* AuY2Mg (space group P4/mmm, tetragonal): PBEsol lowest optical phonon at the zone centre (negative if imaginary) 75.65 cm⁻¹
* A15 AuTa3: r2SCAN density 17.37 g/cm³, mean distance to the nearest neighbour 2.682 Å, lattice constant a 5.210 Å, mean distance from Ta to its 14 nearest neighbours 3.028 Å; vs experiment: a = 5.224 Å (A15)
* Ga2InTeSe2 (space group P1, triclinic), point defect P_Se (site 4 of 4), on 1 of 12 sublattice sites: r2SCAN+D3(BJ)-ATM substitution energy 1.4 eV
* CaLa2In (space group P4/mmm), neutral Ca vacancy, 32-atom cell: r2SCAN density of states within about 0.4 eV of the Fermi level 1.002 states/eV per atom
* CuPt7 (space group Fm-3m, cubic), point defect Fe_Cu, on 1 of 4 sublattice sites: PBEsol (remark: doubtful) substitution energy -0.4 eV
* CrPd14Te (space group P4/mmm): PBEsol lattice constant a 5.531 Å, lattice constant c 7.752 Å
* AlAu3Ba4 (space group Pmm2, orthorhombic), neutral point defect V_Ba (site 3 of 4), 32-atom supercell, elemental reference states: optPBE-vdW (remark: doubtful: it includes the strain energy of another functional's geometry) formation energy 1.6 eV
* PbClI (space group P4/nmm, tetragonal), (100) facet, thickness t = 11.8 Å: LDA (remark: doubtful: it includes the strain energy of another functional's geometry) surface energy 0.4 J/m²
* Mg2Si (space group Pnma, orthorhombic), (001) facet, thickness t = 4.0 Å: optB86b-vdW work function 3.2 eV
* AgPt6Zr (space group P4/mmm, tetragonal), point defect Zn_Pt (next to 4 Ag and 8 Pt), x_Zn = 4.17%: HISS density of states within about 0.4 eV of the Fermi level 0.509 states/eV per atom
* Pt2Mg (space group I41/amd, tetragonal), point defect Pb_Mg, on 1 of 8 sublattice sites: vdW-DF3-opt2 density of states within about 0.4 eV of the Fermi level 0.447 states/eV per atom
* CuY6Se3S2 (space group C2/m, monoclinic): PBEsol density of states within about 0.4 eV of the Fermi level 0.416 states/eV per atom, shear modulus (Hill average) 46.81 GPa, Young's modulus (Hill average) 118.6 GPa, Poisson's ratio (Hill average) 0.267, longitudinal speed of sound in a polycrystal 5.111 km/s, transverse speed of sound in a polycrystal 2.881 km/s